First-principles data

gaseous MgI(NH2)⁻, doublet, anion of: amidoiodomagnesium by ωB97X-D3(BJ) -> ZPE correction 0.661 eV, lowest harmonic frequency 96 cm⁻¹, maximum harmonic wavenumber ν̃_max 3640 cm⁻¹